Simulation summary

* clean (0001) surface of AlN with aluminum adatoms in a 2×2 pattern, reaction PH3(g) → PH2* + H* (dissociative adsorption; PH2 goes to the Al rest atom and H to the Al adatom) at an adatom and the nearest rest atom (bare Al and bare Al), lateral cell size 1.00 nm²: rev-vdW-DF2//r²SCAN+rVV10 (remark: r2SCAN+rVV10 missed its lab check on barriers; a lower path may exist; one fragment hasn't reached its own site; other bonds change too) reverse barrier height 1.32 eV
* α-Al2O3(0001) covered by 5.1 terminal OH and 5.1 bridging OH groups per nm², etch step *Al + *OH + HCl(g) + H2O(g) → *Al-Cl + H2O(g) + H2O(g) (HCl turning OH into H2O, with H2O as the proton's relay), 1.37 nm² slab model: HSE06-D3(BJ)//r²SCAN+rVV10 (remark: not checked against measurements; a higher saddle may lie on the way; the saddle covers only a later part of the step; the saddle covers only part of the step) reverse barrier from the adsorbed products 0.26 eV
* H-covered Si(001)-2×1, strained by −1.5% in its plane, reaction H* + H* → H2(g) (recombinative desorption; both atoms leave one Si atom) with both atoms from the first of two neighbouring top atoms that aren't dimerised (SiH-H and SiH-H), 2.29 nm² cell: r²SCAN+rVV10 (remark: this method missed its lab check on barriers; a higher saddle may lie on the way) reverse barrier from the adsorbed products 0.02 eV
* near-interface V_O for SiO2 on polar 4H-SiC faces, model 4, 5.1 Å into the amorphous SiO2 from interface 1, the Si face, (0001), of 4H-SiC against SiO2, total charge 0, reaction: Si-Si + a free H atom → Si• + H-Si, or a bridge of H: r²SCAN+rVV10 (remark: one path at one site in one model; may include a change elsewhere in the stack; not checked against measurements) activation energy of the reverse reaction 2.36 eV
* N vacancy near the heterointerface of Al0.25Ga0.75N grown pseudomorphically on GaN(0001), 6.2 Å into the GaN from interface 2, the N face, (000-1), of GaN against Al0.25Ga0.75N, total charge +2, reaction: H in the N vacancy → the vacancy + H on a nearby anion: DFT-r2SCAN (remark: one path at one site in one model; the products have a lower arrangement; not checked against measurements) activation energy of the reverse reaction 0.77 eV, energy of reaction (final minus initial state) 1.53 eV
* normal Si-O bond close to the Si(001)/Si4O5N2 interface, 1.4 Å into the amorphous Si4O5N2 from interface 1, total charge 0, reaction: among the atoms of Si-O + H2, a step that breaks H-H and forms Si-H and O-H: DFT-r2SCAN (remark: one path at one site in one model; a more direct path may be much lower; the products have a lower arrangement; not checked against measurements) activation energy of the reverse reaction 1.15 eV
* undercoordinated Ge atom (three bonds to Si, one dangling bond) near the boundary between SiO2 and the (001) surface of relaxed Si0.75Ge0.25, 0.5 Å into the Si0.75Ge0.25 from interface 2, total charge 0, reaction: Ge-H → bare Ge + H in a nearby bond: RPBE (remark: one path at one site in one model; the climb out of an intermediate well exceeds this barrier; more than one step, with one saddle converged; the products have a lower arrangement; the same calculation in HSE06 missed its lab check) activation energy of the reverse reaction 0.20 eV
* (110)-oriented GaP with a clean surface, etch step *GaCl + HCl(g) → *GaCl-Cl + H (on 1 P), where Cl is shared with Ga (HCl splitting its H-Cl bond; once the site has reacted with 1 HCl), A = 1.25 nm² per surface cell: HSE06-D3(BJ)//r²SCAN+rVV10 (remark: not checked against measurements; a higher saddle may lie on the way; the saddle covers only a later part of the step; the saddle covers only part of the step) Ea,rev 0.02 eV
* Si0.5Ge0.5(100)-(2×1), with one H on each dimer atom, etch step (*Si)GeF3 + HF(g) → *SiH + GeF4(g) (HF breaking the last Ge-Si back bond; once the site has reacted with 2 HF), at the Ge that starts bonded to F at 1.73, F at 1.75, F at 1.75 and Si at 2.39 Å, whose 2.39 Å bond breaks, 1.22 nm² cell: r²SCAN+rVV10 (remark: this method missed its lab check on barriers; may include the relief of strain in an etched pit; one random arrangement of the alloy) reverse barrier from the adsorbed products 1.74 eV
* dangling bond on an As atom bonded to two Ga and one As, near the interface of Al2O3 deposited on the As-terminated GaAs(001) surface, 1.6 Å into the GaAs from interface 2, the lower As-terminated (001) face of GaAs against Al2O3, total charge 0, reaction: As• + NH3 → As-NH2 + H: RPBE (remark: one path at one site in one model; the released atom ends up bonded, not free; an end point may not be fully relaxed; the bonds that change differ from those named; more than one step, with one saddle converged; not checked against measurements) activation energy of the reverse reaction 0.81 eV
* V_O defect in the vicinity of the interface between HfO2/SiO2 and Si0.5Ge0.5(001) coherently strained to Si, 0.3 Å into the Si0.5Ge0.5 from interface 1, the upper (001) face of Si0.5Ge0.5 against SiO2, total charge +1, reaction: Si-H-Si → Si-Si + H on a nearby anion: DFT-HSE06 (remark: one path at one site in one model; the products have a lower arrangement; not checked against measurements) activation energy of the reverse reaction 1.43 eV, energy of reaction (final minus initial state) 0.73 eV
* bare TiN(100), etch step *NH2 + *NH → *N + NH3(g) (NH3 forming from NH2 and a neighbouring NH; once the site has reacted with 3 HF), 1.16 nm² cell: rev-vdW-DF2//r²SCAN+rVV10 (remark: not checked against measurements; a higher saddle may lie on the way; the initial surface may have a lower form; the reference surface relaxed to a lower form; the saddle covers only a later part of the step; the saddle covers only part of the step) reverse barrier from the adsorbed products 1.44 eV
* α-quartz SiO2(10-10) with 7.6 vicinal silanols per nm², etch step (*O)SiF3 + HF(g) + HF(g) → *OH + HF(g) + SiF4(g) (HF breaking the last Si-O back bond, with a second HF as the proton's relay; once the site has reacted with 2 HF), 1.31 nm² cell: HSE06-D3(BJ)//r²SCAN+rVV10 with a ωB97M-V cluster correction (remark: r2SCAN+rVV10 missed its lab check on barriers; a higher saddle may lie on the way; the saddle covers only a later part of the step; the saddle covers only part of the step) reverse barrier from the adsorbed products 1.25 eV